According to r2SCAN-L, antiperovskite Sc3InN (ε_biax = -1.2% in the (111) plane) has an electronic density of states near the Fermi level (within about 0.2 eV) of 0.494 states/eV per atom, a total energy per atom referenced to zero strain of 4.725 meV atom⁻¹ and a ⟨σ∥⟩ (tension positive) of -3.228 GPa.
At the r²SCAN level, SrIr2Si2 [I4/mmm, #139] (uniaxial strain ∥ [100]: -1.5%) shows an electronic density of states near the Fermi level (within about 0.2 eV) of 0.246 states/eV per atom, a total energy per atom referenced to zero strain of 3.184 meV atom⁻¹ and a σ (uniaxial, tension positive) of -3.725 GPa.
At the OFR2 level, PtNi4In [P-6m2] shows an electronic density of states near the Fermi level (within about 0.2 eV) of 1.368 states/eV per atom, a spin polarisation near the Fermi level of -35.29 % and a max. atomic spin moment ms of 0.373 μB.
At the HSE level, ordered Hf2.5Zr0.5GaO [Amm2, #38] shows an electronic density of states near the Fermi level (within about 0.2 eV) of 0.387 states/eV per atom.
At the DFT-LDA level, Co2Ni2IrAl5 [P2/m, #10] shows an electronic density of states near the Fermi level (within about 0.2 eV) of 0.614 states/eV per atom and a max. atomic spin moment ms of 0.000 μB.
At the optB88-vdW level, Ca2Pt2GaSn3 [Cm, #8] (1.5 GPa) shows an electronic density of states near the Fermi level (within about 0.2 eV) of 0.337 states/eV per atom.
According to HISS+SOC, ScTa2Ga4 [I4/mmm] has an electronic density of states near the Fermi level (within about 0.2 eV) of 0.258 states/eV per atom.
At the HSE12 level, AuNi2InSn4 [P-3m1, #164] shows an electronic density of states near the Fermi level (within about 0.2 eV) of 0.331 states/eV per atom.
At the r²SCAN level, Nb2Cu [P63/mmc, #194] shows an electronic density of states near the Fermi level (within about 0.2 eV) of 0.863 states/eV per atom.
At the DFT-LDA level, YTaGa [P4/nmm, #129] shows an electronic density of states near the Fermi level (within about 0.2 eV) of 0.717 states/eV per atom.
At the GGA-PBEsol level, NbCu2 [I4/mmm, #139] shows an electronic density of states near the Fermi level (within about 0.2 eV) of 0.697 states/eV per atom, a ⟨vF⟩ of 5.758 10⁵ m/s, a Voigt–Reuss–Hill shear modulus of 61.31 GPa, a Young's modulus (Voigt–Reuss–Hill average) of 164.7 GPa, a C11 of 242.4 GPa and a C12 of 134.1 GPa.
According to r²SCAN, CrCoPt2 [P4/mmm, #123] (ε_biax = +3% in the (001) plane) has an electronic density of states near the Fermi level (within about 0.2 eV) of 1.137 states/eV per atom, a ⟨vF⟩ of 2.751 10⁵ m/s, a spin polarisation near the Fermi level of -25.08 % and a max. atomic spin moment ms of 3.128 μB.
According to r²SCAN, Ta8Ru [I4/mmm, #139] (ε_biax = -3% in the (100) plane) has an electronic density of states near the Fermi level (within about 0.2 eV) of 0.913 states/eV per atom, a total energy per atom referenced to zero strain of 31.71 meV atom⁻¹ and a ⟨σ∥⟩ (tension positive) of -9.815 GPa.
According to rev-vdW-DF2, YGa3 [Pm-3m, #221] (remark: doubtful) has an electronic density of states near the Fermi level (within about 0.2 eV) of 0.422 states/eV per atom and a ⟨vF⟩ of 6.889 10⁵ m/s.
According to HISS, Ta5WMn4 [P4/mmm, #123] (12 GPa) has an electronic density of states near the Fermi level (within about 0.2 eV) of 0.298 states/eV per atom.
According to DFT-LDA, TiFeSb [P63mc, #186] has an electronic density of states near the Fermi level (within about 0.2 eV) of 0.991 states/eV per atom, a spin polarisation near the Fermi level of -28.62 %, a max. atomic spin moment ms of 0.737 μB, a magnetocrystalline anisotropy energy (positive for an easy axis) of -0.012 meV atom⁻¹, a volumetric magnetocrystalline anisotropy Kmc (positive for easy axis, negative for easy plane) of -0.123 MJ/m³ and an orbital magnetic moment of the most magnetic element of 0.037 μB.
According to HSE, Y2FeAu [P4/mmm, #123] (ε_biax = +0.75% in the (001) plane) has an electronic density of states near the Fermi level (within about 0.2 eV) of 0.434 states/eV per atom and a spin polarisation near the Fermi level of 23.12 %.
At the rev-vdW-DF2 level, 1T-TiS2 [P-3m1] (-1% uniaxial strain along [0001]) shows an electronic density of states near the Fermi level (within about 0.2 eV) of 0.184 states/eV per atom, a ⟨vF⟩ of 2.924 10⁵ m/s, a total energy per atom referenced to zero strain of 0.420 meV atom⁻¹ and a σ (uniaxial, tension positive) of -0.454 GPa.
According to GGA-PBEsol, W8Pt [I4/mmm, #139] (12 GPa) has an electronic density of states near the Fermi level (within about 0.2 eV) of 0.794 states/eV per atom.
Experimentally, Ba2FeF6 (I4/mmm) has an ordered moment of 3.46 μB (for Fe, 4.2 K). At the GGA-PBEsol level, Ba2FeF6 [I4/mmm, #139] shows an electronic density of states near the Fermi level (within about 0.2 eV) of 0.512 states/eV per atom, a spin polarisation near the Fermi level of -100 % and a max. atomic spin moment ms of 3.311 μB.
According to GGA-PBEsol, WNi8 [I4/mmm, #139] (uniaxial strain ∥ [100]: -1.2%) has an electronic density of states near the Fermi level (within about 0.2 eV) of 1.212 states/eV per atom, a total energy per atom referenced to zero strain of 1.429 meV atom⁻¹ and a σ (uniaxial, tension positive) of -3.732 GPa.
At the HSE level, Mn2NiSn [P4/mmm, #123] shows an electronic density of states near the Fermi level (within about 0.2 eV) of 0.318 states/eV per atom, a spin polarisation near the Fermi level of -17.52 % and a max. atomic spin moment ms of 4.382 μB.
According to GGA-PBEsol, FeCoPt6 [I4/mmm, #139] has an electronic density of states near the Fermi level (within about 0.2 eV) of 1.084 states/eV per atom, a spin polarisation near the Fermi level of 2.76 % and a max. atomic spin moment ms of 2.982 μB.
According to GGA-PBEsol, TaV2C2 [Immm] has an electronic density of states near the Fermi level (within about 0.2 eV) of 0.479 states/eV per atom, a Voigt–Reuss–Hill shear modulus of 137.2 GPa, a Young's modulus (Voigt–Reuss–Hill average) of 346.6 GPa, a VRH Poisson's ratio of 0.264, a longitudinal wave speed cL in a polycrystal of 6.841 km/s and a polycrystalline transverse sound velocity of 3.876 km/s.
At the GGA-PBEsol level, Nb5MoMn4 [P4/mmm, #123] shows an electronic density of states near the Fermi level (within about 0.2 eV) of 0.624 states/eV per atom.
At the GGA-PBEsol level, Sc4TiCd5 [P4/mmm] (+1% biaxial strain in the (110) plane) shows an electronic density of states near the Fermi level (within about 0.2 eV) of 1.100 states/eV per atom, a spin polarisation near the Fermi level of -2.65 %, a max. atomic spin moment ms of 0.402 μB, a total energy per atom referenced to zero strain of 2.077 meV atom⁻¹ and a ⟨σ∥⟩ (tension positive) of 1.596 GPa.
At the LAK level, HfWSe4 [P2/m, #10] shows an electronic density of states near the Fermi level (within about 0.2 eV) of 0.507 states/eV per atom.
According to rVV10, Pt2PdSe6 [P-31m, #162] (shear strain of +0.75% between the [11-20] and [1-100] directions) has an electronic density of states near the Fermi level (within about 0.2 eV) of 0.283 states/eV per atom, a total energy per atom referenced to zero strain of 0.179 meV atom⁻¹ and a shear stress component of 0.354 GPa.
At the DFT-LDA level, NiTaF6 [Fm-3m, #225] shows an electronic density of states near the Fermi level (within about 0.2 eV) of 0.738 states/eV per atom, a spin polarisation near the Fermi level of -81.32 % and a max. atomic spin moment ms of 1.026 μB.
At the mBEEF level, La6C2BiSb [Fm-3m] shows an electronic density of states near the Fermi level (within about 0.2 eV) of 0.722 states/eV per atom.
According to mBEEF, GdCuSi [P63/mmc, #194] (ε_biax = -4.5% in the (10-10) plane) has an electronic density of states near the Fermi level (within about 0.2 eV) of 0.306 states/eV per atom, a spin polarisation near the Fermi level of 51.48 % and a max. atomic spin moment ms of 6.912 μB.
At the r²SCAN level, FeRu2Ga [Fm-3m, #225] (6 GPa) shows an electronic density of states near the Fermi level (within about 0.2 eV) of 0.776 states/eV per atom, a ⟨vF⟩ of 3.390 10⁵ m/s, a spin polarisation near the Fermi level of 65.52 %, a Voigt–Reuss–Hill shear modulus of 125.6 GPa, a Young's modulus (Voigt–Reuss–Hill average) of 325.7 GPa and a C11 of 377.1 GPa.